Calculated properties

1. silver antimonate (space group C2/m, #12), neutral interstitial H (H_i), 30-atom cell, from the pure elements: SCAN+rVV10 (remark: doubtful: it includes the strain energy of another functional's geometry) energy of formation 0.15 eV
2. TaSn3S8 (space group C2/m, #12), two-dimensional crystal, 1 layer: optPBE-vdW calculated energy band gap 0.00 eV
3. CuAsO4 (space group I41md), (110) surface, 4.5 Å film: PBEsol+U ionisation energy 8.26 eV
4. Cd2HgS2Te (space group I-4m2, #119), P-for-Te substitution (P_Te), 1 in 5: r²SCAN a-axis lattice constant 4.275 angstrom, c-axis length 18.36 angstrom, mean dopant-site bond length (CN = 4) 2.507 angstrom, lattice volume change on a per-atom basis -2.301 %
5. FeRhCo2 (space group I-4m2, #119), Ni-for-Rh substitution (Ni_Rh), 1 in 8: r²SCAN near-Fermi-level density of states (DOS, window half-width ≈ 0.4 eV) 0.768 states/eV per atom, degree of spin polarisation around EF -60.37 %, total spin magnetic moment of the cell 60.75 Bohr magnetons, highest spin magnetic moment among all atomic sites 3.086 Bohr magnetons
6. CrPd5P (space group P4/mmm, #123), neutral P antisite on the Cr site (P_Cr), 28-atom cell, from the pure elements: LDA energy of formation -0.50 eV
7. NbZnGa (space group P4/nmm, #129), (100) face, 9.2 Å film: optB86b-vdW near-Fermi-level density of states (DOS, window half-width ≈ 0.2 eV) 0.597 states/eV per atom
8. TaNb3V2C3 (space group P3m1): r²SCAN a-axis lattice constant 3.058 angstrom, c-axis length 14.45 angstrom
9. Sc8P3S4O (space group R-3m, #166), C-for-P substitution (C_P), 1 in 6: HISS near-Fermi-level density of states (DOS, window half-width ≈ 0.4 eV) 0.278 states/eV per atom
10. InAlPAs (space group I212121, #24), Ge-for-Al substitution (Ge_Al), 1 in 8: MACE-MPA-0 (machine-learned potential) substitution energy E_sub 1.46 eV
11. Ca3Hf2TaN6 (space group C2/m, #12), (100) face, 20.8 Å film: r²SCAN near-Fermi-level density of states (DOS, window half-width ≈ 0.2 eV) 0.153 states/eV per atom
12. Hf4SiP (space group P4/mcc), V substituting for Hf, 1 in 16: HSE06 substitution energy E_sub 1.28 eV
13. Ti5Se4 (space group I4/m, #87), Y-for-Ti substitution (Y_Ti) (12-fold site), 1 in 15: SOGGA11 near-Fermi-level density of states (DOS, window half-width ≈ 0.4 eV) 0.851 states/eV per atom
14. 1T-ZrTe2 (space group P-3m1), Re substituting for Zr, 1 in 9: r2SCAN+SOC near-Fermi-level density of states (DOS, window half-width ≈ 0.4 eV) 0.301 states/eV per atom, highest spin magnetic moment among all atomic sites 1.860 Bohr magnetons, largest orbital moment magnitude on any atom 0.084 Bohr magnetons
15. Ca5TaN4F2 (space group Amm2, #38), neutral Ca-site vacancy (V_Ca) (5-fold site), 36-atom cell: r²SCAN avg. 1NN radial relaxation around the defect (+ outward, − inward) 0.089 angstrom, largest displacement of a host atom 1.618 angstrom
16. Be2ZnSe3 (space group Cc, #9), As-for-Se substitution (As_Se) (site 1 of 3), 1 in 18: HSE06 calculated width of the largest electronic gap close to EF 2.485 eV, calculated ε(lowest unoccupied) − ε(highest occupied) 0.707 eV, total spin magnetic moment of the cell 1 Bohr magnetons, highest spin magnetic moment among all atomic sites 0.278 Bohr magnetons
17. Mg3In2Ga, (010) film, about 14 Å thick ({110} on the underlying tetragonal axes), with Al for the outermost Ga: HISS (remark: doubtful) near-Fermi-level density of states (DOS, window half-width ≈ 0.2 eV) 0.343 states/eV per atom
18. calcium fluoride (space group P-62m, #189), neutral Ca-site vacancy (V_Ca) (site 1 of 2), 27-atom cell: WC total spin magnetic moment of the cell 2 Bohr magnetons, highest spin magnetic moment among all atomic sites 0.265 Bohr magnetons
19. AgCu2SbTe4 (space group I-42m, #121), I-for-Te substitution (I_Te), 1 in 20: optB88-vdW near-Fermi-level density of states (DOS, window half-width ≈ 0.4 eV) 0.402 states/eV per atom
20. Sr2MnReSi2 (space group P-4m2, #115): HISS near-Fermi-level density of states (DOS, window half-width ≈ 0.4 eV) 0.426 states/eV per atom, degree of spin polarisation around EF 6.71 %, highest spin magnetic moment among all atomic sites 3.975 Bohr magnetons
21. Ca2HfO4 (space group Pbam, #55), (100) face, 8.5 Å film: vdW-DF-C09 ionisation energy 5.46 eV
22. Rb4KH5 (space group R-3m), Ba substituting for Rb (site 2 of 2), 1 in 12: r²SCAN calculated width of the largest electronic gap close to EF 3.071 eV, calculated ε(lowest unoccupied) − ε(highest occupied) 0.000 eV
23. Ca2AlO4 (space group I4/mmm, #139), neutral interstitial Ca (Ca_i), 35-atom cell: LDA near-Fermi-level density of states (DOS, window half-width ≈ 0.4 eV) 0.605 states/eV per atom
24. LaIr (space group P63/mmc, #194), Ba-for-La substitution (Ba_La), 1 in 16: PBEsol near-Fermi-level density of states (DOS, window half-width ≈ 0.4 eV) 0.484 states/eV per atom
25. Rh3PtAl4 (space group P4/mmm), neutral Pt-on-Al antisite (next to 8 Rh), 32-atom cell, from the pure elements: r2SCAN+SOC energy of formation 2.73 eV
26. BaSrPd2Ga2 (space group P-3m1, #164), Sn-for-Ga substitution (Sn_Ga), 1 in 8: r²SCAN a-axis lattice constant 4.397 angstrom, c-axis length 9.435 angstrom, mean dopant-site bond length (CN = 3) 2.686 angstrom, lattice volume change on a per-atom basis 1.859 %
27. Gd5Sb3 (space group P63/mcm, #193), neutral interstitial H (H_i), 32-atom cell: PBEsol largest displacement of a host atom 0.009 angstrom
28. MgHf3N4 (space group Pm-3m, #221), neutral N-site vacancy (V_N) (next to 4 Hf and 2 Mg), 32-atom cell: OFR2 near-Fermi-level density of states (DOS, window half-width ≈ 0.4 eV) 0.188 states/eV per atom
29. Au3Sn4 (space group C2/m, #12): WC near-Fermi-level density of states (DOS, window half-width ≈ 0.2 eV) 0.380 states/eV per atom
30. indium sulfide (space group Fddd, #70), (010) face, 8.0 Å film: HSE06 (remark: doubtful: this method may have relaxed the cell to another structure than the given one) EA 4.40 eV
31. FeCoNi3 (space group R3m, #160): MEAM (force field) (remark: without LO-TO splitting) top zone-centre optical mode 291 cm-1
32. Y7Sc7Te2Se12 (space group R3), far pair: optB88-vdW near-Fermi-level density of states (DOS, window half-width ≈ 0.4 eV) 0.600 states/eV per atom